Calculated properties

Formula	Space group	Theory	Computed band gap [eV]
TiCo₄Ir	F4̄3m	vdW-DF-C09	0.00